crystal, symmetry, case, theory, computed smallest direct gap [eV]
Ba2InO3Br, P4/nmm, -1% biaxial strain in the (001) plane, r2SCAN+D3(BJ), 3.148